{"formula": "RuAl(110) with 4.0 F per nm² on its terrace", "case": "etch step *RuF3 + *F → RuF4(g) (the Ru is an adatom, and takes F from the terrace), 1.00 nm² cell", "xc": "RPBE//r2SCAN+rVV10", "remark": "not checked against measurements; its electronic state is in doubt; r2SCAN+rVV10's magnetism here may be an artefact", "surface reaction energy before product desorption [eV]": 1.15}
{"formula": "thermal ALD of Ni2Al3 on Al-terminated Ni2Al3(10-11) from Ni(CO)4, then AlI3, then H2", "case": "doses: 10 Pa for 2 s then 100 Pa for 10 s then 100 Pa for 10 s, with 5 s purges", "xc": "a mean-field microkinetic model on RPBE//rev-vdW-DF2 (worse than guessing on published processes)", "remark": "this model missed its lab check; growth from the precursor alone may be false; the model has no sink for the precursor's carbon, so any that stays limits growth; no growth of Ni2Al3; that may be false, as this functional puts deposition too far uphill; not yet steady", "net per-cycle Al growth at 200 °C [atoms/nm²]": 0.00, "net per-cycle Ni growth at 200 °C [atoms/nm²]": 0.076}
{"formula": "amorphous InGaZnO_x (In/Ga/Zn molar ratio 1/4/1)", "case": "O atom (bonded to 3 Ga at 1.86 to 1.89 Å), defect-free quenched configuration #4", "xc": "HSE06 on r2SCAN geometries", "remark": "such values missed their lab check; a learned potential made the glass", "¹⁷O quadrupole coupling C_Q (eQV_zz/h) [MHz]": 5.88}
{"formula": "monoclinic ZrO2", "sg": "No. 14", "case": "defect pair of Zr-site Al and O-site C, charge +2, spin 1/2, on the O site with 3 Zr at a mean 2.09 Å, about C1 symmetry, nucleus: Zr with 7 O at 2.08 to 2.30 Å, 3.21 Å from the atom with the most spin", "xc": "DD-PBE0 on HSE06 geometries", "remark": "the isotropic part is numerically unsure by about 3 MHz; the isotropic part lacks core polarization", "⁹¹Zr Fermi contact term A_iso [MHz]": -22.6}
{"formula": "amorphous InGaZnO_x (In/Ga/Zn molar ratio 1/3/6)", "case": "O atom (neighbours Zn at 2.04 Å (which has 4 O), Ga at 2.07 Å (5 O), In at 2.17 Å (5 O), In at 2.24 Å (6 O)), defect-free quenched configuration #6", "xc": "HSE06 ΔSCF on r2SCAN geometries", "remark": "not checked against measurements; a learned potential made the glass", "E_B(O 1s) − ⟨E_B(O 1s, defect-free film)⟩ [eV]": -0.28}
{"formula": "gas-phase reaction of IrCl3 with CH3OH giving the oxidative-addition product IrH(CH3O)Cl3", "xc": "ωB97X-D3(BJ)", "activation entropy ΔS‡ at 298 K and 1 bar (triplet pathway, relative to isolated reactants) [J/(mol K)]": -169.0, "zero-point energy contribution to the activation enthalpy relative to the separated reactants on the triplet pathway [kJ/mol]": -7.3}
{"formula": "a-In-Ga-O (cation ratio In:Ga = 1:5)", "case": "O atom (bonded to 2 In and 2 Ga; 3.84 Å from the defect) at interstitial H (charge -1; as a hydroxyl; nearest metals Ga at 2.2 Å, Ga at 2.3 Å, Ga at 2.3 Å, Ga at 2.6 Å and Ga at 2.7 Å)", "xc": "DFT (r2SCAN)", "remark": "not checked against measurements; a learned potential made the glass; metals trap two of the electrons, and in HSE06 such forms are almost never as stable as charge +1; includes a lasting rearrangement of the glass; without the cell's charged background, about 0.2 eV higher per unit of positive charge; with the core hole its sign may differ", "initial-state O 1s binding energy relative to the average for oxygen in the defect-free film [eV]": -0.03, "change in the atom's initial-state O 1s binding energy on introducing the defect [eV]": -0.23}
{"formula": "monoclinic Ga2O3", "case": "Ga-site W, charge 0, spin 3/2, on the Ga site with 6 O at a mean 2.00 Å, about Cs symmetry, nucleus: Ga with 4 O at 1.83 to 1.87 Å, 3.33 Å from the atom with the most spin", "xc": "hybrid DFT (HSE06)", "⁶⁹Ga nuclear quadrupole coupling eQV_zz/h [MHz]": 18.8, "EFG asymmetry (V_xx − V_yy)/V_zz": 0.44, "net spin within the atom's Voronoi cell [electrons]": 0.006, "s-orbital spin population in the atom's PAW sphere [electrons]": 0.003, "integrated p spin density inside the atomic PAW sphere [electrons]": 0.002, "N_d↑ − N_d↓ in the atom's PAW sphere [electrons]": 0.001}
{"formula": "hydroxylated α-Al2O3(0001), with 15.3 bridging OH per nm²", "case": "band of the Ti-O stretch of O bonded to two Al and Ti (mixed with the Al-O stretch of O bonded to two Al and Ti; one mode per cell) at the reacting site after the step O-SiMe3* + TiCl4 → O-TiCl3* + SiMe3Cl (earlier: SiMe3(NMe2) binds at O-H and loses NMe2 as HNMe2), 1.4 nm² cell", "xc": "DFT (PBEsol)", "remark": "the product may have lower forms", "average length of the stretching bonds [Å]": 1.820}
{"formula": "MeCpH(ads) → MeCp(ads) + H(ads) on Ir(100)", "case": "MeCpH: 1-methylcyclopentadiene", "xc": "harmonic transition-state theory on rev-vdW-DF2", "remark": "this method missed its lab check on barriers", "log10(k_f/s⁻¹) at 200 °C": 11.1, "log10(k_f/s⁻¹) at 300 °C": 11.6, "log10(k_f/s⁻¹) at 400 °C": 11.9, "log10(k_rev/s⁻¹) at 300 °C, per site at unit coverages": 3.6, "log10 of the reactive sticking coefficient at 300 °C": 0.0}
{"formula": "V_As near the Al2O3/GaAs(001) interface (Ga-terminated GaAs)", "case": "interface 1, upper (001) surface of GaAs, cation-terminated, adjoining Al2O3: site 4.7 Å within GaAs, bonded to 4 Ga", "xc": "HISS", "remark": "one site in one model; a metastable level in HSE06; a nearby site is lower; a lower state of another sort isn't counted; the same calculation in HSE06 missed its lab check", "ε(+3/+2) − E_VBM, GaAs [eV]": 0.24}
{"formula": "amorphous InGaZnO_x (In/Ga/Zn molar ratio 1/1/4)", "case": "Zn atom (neighbours O at 1.97, 2.04, 2.06 and 2.37 Å; H at 1.78 Å; nearest metal Zn at 2.98 Å; 1.78 Å from the defect) at an O vacancy holding two H (charge +2; as one H on metal and a hydroxyl; the missing O was bonded to 2 In and 2 Zn; nearest metals In at 1.9 Å, Zn at 2.1 Å, Zn at 2.2 Å, Ga at 3.1 Å and In at 3.2 Å)", "xc": "LAK on r2SCAN geometries", "remark": "such values missed their lab check; a learned potential made the glass", "QCC C_Q for Zn-67 [MHz]": 8.4, "electric-field-gradient (EFG) asymmetry η": 0.80}